Computed values

Li₂Cu₂TiS₄ (space group I4̄2m)
functional: DFT (PBE)
a-axis lattice constant: 5.682 Å
length of lattice vector c: 10.27 Å
density: 3.174 g/cm³
average nearest-neighbor distance ⟨d_NN⟩: 2.329 Å

Ni9Ga3C (space group P4/mmm)
functional: vdW-DF-cx
remark: doubtful: it includes the strain energy of another functional's geometry
E_form: -0.23 eV/atom

La₂RuAlO₆ (space group P4/mmm)
functional: DFT-LDA
density of states at the Fermi level: 0.421 states/eV per atom
largest on-site spin moment: 0.000 μB

K2Na2PBr (space group P4mm)
functional: DFT-LDA
volume: 28.1 Å³/atom

FeSe (space group P6₃/mmc)
functional: SCAN
D(E) averaged from about 0.2 eV below to about 0.2 eV above E_F: 0.814 states/eV per atom
average v_F: 3.735 10⁵ m/s
spin polarization around the Fermi energy: -39.51 %
largest on-site spin moment: 2.545 μB

GaScIn₂N₄ (space group Cm)
functional: DFT (PBEsol)
calculated bandgap energy: 1.00 eV

Si8C7Ge (space group Pm), -1.5% uniaxial strain along [010]
functional: DFT (PBEsol)
longest Ge bond length in the first coordination shell: 2.240 Å
mean ε_trans: 0.262 %

InGaB₂N₄ (space group P3m1)
functional: PET-OMAD-S (machine-learned potential)
E_form: -0.25 eV/atom

Ti₅W₃C₄ (space group R3m)
functional: PET-MAD-S 1.6 (machine-learned potential)
E_form: -0.52 eV/atom

CdZnSn₂O₆ (space group R3)
functional: PBE0@PBE
calculated bandgap energy: 3.38 eV

Cr₂HfTiN₄ (space group P2/m), +2.4% shear strain between [100] and [010]
functional: WC
magnetic moment per atom: 0.51 μB/atom

InAl3O6 (space group Cm)
functional: PW91
remark: doubtful: it includes the strain energy of another functional's geometry
E_form: -2.53 eV/atom